DFT results

* amorphous In-Ga oxide (In:Ga = 1:2), In atom (neighbours O at 2.05, 2.11, 2.12, 2.19, 2.20 and 2.38 Å; nearest metal In at 3.07 Å), defect-free, quenched sample 4: r2SCAN ΔSCF (remark: not checked against measurements; a learned potential made the glass) In 3d chemical shift in binding energy, referenced to the average of all In sites in the defect-free film -0.38 eV
* yttrium–gadolinium co-doped tetragonal ZrO2 (P42/nmc), on 3.12% and 3.12% of cation sites respectively, with 1.56% of O sites vacant as compensation, fully relaxed Zr30YGdO63 supercell, one special quasi-random structure: r2SCAN+rVV10 (remark: not checked against measurements) mean optical dielectric constant 5.04
* amorphous In-Ga-Zn-O (In:Ga:Zn = 3:1:1), Zn atom (bonded to 4 O; 2.28 Å from the defect) at interstitial H (charge -1; as a hydroxyl; nearest metals Zn at 2.3 Å, In at 2.5 Å, Zn at 2.5 Å, In at 2.7 Å and In at 3.0 Å): r2SCAN (remark: such values missed their lab check; a learned potential made the glass; metals trap two of the electrons, and in HSE06 such forms are almost never as stable as charge +1; the sign means little, as η is near 1) ⁶⁷Zn quadrupolar coupling constant C_Q 11.8 MHz, asymmetry parameter η of the electric field gradient tensor 0.95
* initially bare tetragonal SrTiO3(001), SrO-ended, after adsorbing 9.9 HF per nm², 1.21 nm² cell: r2SCAN+rVV10 (remark: a rebuilt layer, which a real surface needn't reach) mean net atomic charge (Bader) of added H with 1 O neighbors 0.63 e, mean H-O bond length for added hydrogen bonded to 1 O 0.980 angstrom
* TiC [Fm-3m], lanthanum impurity atoms dissolved, chemical-potential range limited by precipitation of the pure elements or by vacancies forming spontaneously, without other compounds as competing phases: PBEsol on r2SCAN geometries (remark: the same calculation in r2SCAN missed its lab check; this route is in doubt) Ti-rich equilibrium activation enthalpy of diffusion via V_Ti, with its most stable site as the zero of energy 6.54 eV, equilibrium activation energy Q for diffusion via Ti vacancies in the C-rich limit, measured from its lowest-energy site 5.87 eV
* oxidation of the Si-Si bond in the silicon cluster model SiH2(OH)-SiH3 by H2SO5 in aqueous solution, +3 explicit H2O, [preassociated etchant] = 1 M, stepwise oxidation: ωB97M-V/SMD//B3LYP-D4 (remark: this method missed its lab check) Δ‡G at 25 °C (greatest increase from the reactants or any preceding local minimum) 86.8 kJ mol⁻¹, log10 of the reaction rate per bond in 1/s from the Eyring equation at 25 °C with the preassociated etchant complex at 1 M -2.4
* N on O's site near the interface of amorphous Al2O3 on ZnO(11-20), 2.3 angstroms inside the ZnO from interface 1: r2SCAN (remark: one site in one model; shallow levels aren't counted) energetically favoured charge state with EF at the top of the ZnO valence band 2 e, most stable defect charge when the Fermi energy is at the bottom of the ZnO conduction band -1 e
* amorphous In-Ga-Zn oxide (In:Ga:Zn = 2:1:2), O atom (bonded to 1 Ga and 2 Zn; 3.20 Å from the defect) at interstitial H (charge -1; as a hydroxyl; nearest metals Zn at 2.3 Å, Zn at 2.4 Å, In at 2.4 Å, Zn at 2.5 Å and Ga at 3.3 Å): r2SCAN (remark: not checked against measurements; a learned potential made the glass; it may ionize in a larger cell; metals trap two of the electrons, and in HSE06 such forms are almost never as stable as charge +1; without the cell's charged background, about 0.2 eV higher per unit of positive charge; with the core hole its sign may differ) initial-state O 1s core-level binding energy shift relative to the O average in the defect-free film -0.02 eV, change in the atom's initial-state O 1s binding energy on introducing the defect 0.08 eV
* monoclinic HfO2 [P21/c], Mg on Hf's site next to S on O's site, charge +1, spin 1/2, on the O site with 3 Hf at a mean 2.08 Å, about C1 symmetry, nucleus: O with 1 S at 1.61 Å, 2 Hf at 2.15 to 2.31 Å and 1 Mg at 2.47 Å, 1.61 Å from the atom with the most spin: HSE06 (remark: this charge is never the stable one) oxygen-17 hyperfine interaction tensor eigenvalue closest to zero 8.52 MHz, intermediate-magnitude principal value of the ¹⁷O hyperfine tensor 10.1 MHz, ¹⁷O principal hyperfine coupling constant (largest in magnitude) -51.9 MHz, core-polarisation term of the isotropic ¹⁷O HFCC 15.9 MHz
* activated complex in the gas-phase protolytic reaction between SiF(OH)3 and H2O that yields Si(OH)4 and HF, singlet pathway: ωB97X-D3(BJ) magnitude of the imaginary vibrational frequency 465 cm-1, overall charge on the first reactant's atoms by Hirshfeld (stockholder) partitioning -0.22 e
* orthorhombic perovskite ZrPbO3 [Pbam], Sc on the Zr site: r2SCAN (remark: this charge state isn't settled) nearest-neighbor Sc-O distance (charge state +1) 2.07 angstrom, Sc displacement from the ideal lattice site, charge state +1 0.07 angstrom
* one adsorbed Fe atom on an Ag(100) substrate: r2SCAN+rVV10 exchange-reaction energy with a surface atom -0.315 eV